Computed values

Compound	Symmetry	Case	Method	Result
WAl5	P6322	Co substituting for W, 12.5% Co	DFT-LDA	density of states within about 0.4 eV of the Fermi energy 0.239 states/eV per atom
monoclinic PbSnSSe	P21/m, #11	neutral tin vacancy defect (Vac_Sn), 32-atom cell, from the pure elements	r²SCAN	E_f 1.2 eV
monoclinic ordered AlP0.2Sb0.8	Cm, #8	sulfur atom occupying a phosphorus lattice site (S_P), 1 in 5	DFT-LDA	computed largest gap near E_F 0.510 eV; computed E_LUMO − E_HOMO 0.000 eV
monoclinic NiAuSn4	P21/c, #14	(0 1 0) facet, 12.7 Å film	DFT-LDA	density of states within about 0.2 eV of the Fermi energy 0.496 states/eV per atom
rhombohedral Na3CaTa4N8	R-3m, #166	-	PET-MAD-S 1.6 (machine-learned potential)	E_form -1.2 eV atom⁻¹
tetragonal YGa6AlN8	P-42m, #111	neutral aluminum on the gallium site (Al_Ga) (site 1 of 3), 32-atom cell, from the pure elements	GGA-PBEsol	E_f -1.7 eV
Zr2MoGe2	P4/mbm	-	r²SCAN	a-axis lattice constant 6.827 Å; c lattice constant 3.832 Å
PbCd4S3Se2	C2/m	Mn substituting for Cd (next to 3 S and 3 Se), 1 in 12	AM05	total spin moment per cell 5.001 μB; highest spin moment of any atom 4.282 μB